formula & space group & system & method & remark & result \\
\hline
W2Se3Te & P3m1, #156 & - & DFT-r2SCAN & doubtful: it includes the strain energy of another functional's geometry & formation energy from the elements -0.4 eV/atom \\
InAl2N3 & P3m1, #156 & - & DFT-PBEsol & - & elastic stiffness c33 380.4 GPa; elastic stiffness c44 68.88 GPa; Poisson's ratio (Voigt–Reuss–Hill average) 0.288; empirical Vickers hardness estimate 12.87 GPa; longitudinal sound velocity v_l (polycrystalline) 7.701 km s⁻¹; transverse sound velocity v_t of the polycrystalline aggregate 4.198 km s⁻¹ \\
LaMnO3 & Pnma, #62 & -1.6% biaxial strain in the (001) plane & DFT-r2SCAN & - & net spin moment 0.8 μ_B/atom \\
LaCuSTe & P21/c & -0.75% biaxial strain in the (010) plane & HSEsol & - & calculated VBM–CBM gap 1.0 eV \\
NiFe & Pm-3m & - & r2SCAN+rVV10 & doubtful: it includes the strain energy of another functional's geometry & E − E(P-6m2) 20.88 meV/atom \\
WMo3S8 & Cmcm, #63 & - & PBE+D3(BJ) & - & conduction-band effective mass 0.67 mₑ \\
SiSn & P63mc, #186 & - & r2SCAN+rVV10 & doubtful: it includes the strain energy of another functional's geometry & E − E(Amm2) -233.3 meV/atom \\
HfTiSe4 & P-4m2, #115 & at 4 GPa & DFT-PBEsol & doubtful & density of states within about 0.2 eV of the Fermi energy 0.122 states/eV per atom \\
Mg2HfTiO6 & Fm-3m, #225 & - & DFT (LDA) & - & atomic volume 12 Å^3/atom \\
KLiTa2O6 & Cmmm & - & SevenNet-0 (machine-learned potential) & - & bulk elastic modulus 136 GPa \\
Pb2BiTaO6 & Pmm2, #25 & - & DFT-PBEsol & - & m_h* (harmonic average over directions) 1.336 mₑ \\
RbAu & Pm-3m & on the lattice of CsAu & PBE+SOC & without LO-TO splitting & highest-frequency Γ mode without LO–TO splitting 43 cm^-1 \\
AgSe & C2/c, #15 & - & PET-OMAD-S (machine-learned potential) & doubtful: it relaxed to a cell whose proportions differ from the given one's by over 8% & formation energy from the elements 0.0 eV/atom \\
rhombohedral perovskite LaAlO3 & - & +2% biaxial strain in the (0001) plane & DFT (LDA) & - & conduction-band effective mass 0.94 mₑ \\
Ni2In3Al & Cmmm, #65 & - & DFT-PBEsol & - & density ρ 7.455 g/cm³; mean NN distance 2.534 Å; cell length a 8.478 Å; b lattice parameter 12.04 Å; lattice constant c 4.268 Å; mean distance between the nickel site and the 8 closest atoms 2.606 Å \\
In2SeS & R3m, #160 & at 6 GPa & PET-OMat-S+D3(BJ) (machine-learned potential) & - & atomic volume 24 Å^3/atom \\
Ca4PdO6 & R-3c, #167 & - & DFT-PBE & - & low-frequency dielectric constant 19 \\
MoV3Se8 & C2/m, #12 & -2.4% biaxial strain in the (001) plane & DFT (LDA) & - & density of states within about 0.4 eV of the Fermi energy 0.723 states/eV per atom; degree of spin polarisation around E_F 2.27 %; maximum local spin moment 0.747 μB \\
Li5TiNAs2 & P4/mmm, #123 & - & DFT-PBEsol & without LO-TO splitting & highest-frequency Γ mode without LO–TO splitting 660 cm^-1 \\
Y2OTe2 & P-6m2, #187 & - & DFT-PBEsol & doubtful: it includes the strain energy of another functional's geometry & formation energy from the elements -1.9 eV/atom \\
Ni2Si & P-62m, #189 & on the lattice of Pt2Si & WC & - & density of states within about 0.2 eV of the Fermi energy 0.389 states/eV per atom \\
LiCo2GaO4 & C2/m, #12 & - & r2SCAN+SOC & doubtful & density of states within about 0.2 eV of the Fermi energy 0.063 states/eV per atom \\
Mg2Co3Ni3C2 & P-4m2, #115 & - & DFT-r2SCAN & - & atomic volume 11 Å^3/atom \\
Sc3BSn & Pm-3m, #221 & on the lattice of Sc3BPb & DFT-PBEsol & - & minimum optical phonon frequency ω_min at the Γ point (imaginary modes negative) 122.8 cm^-1 \\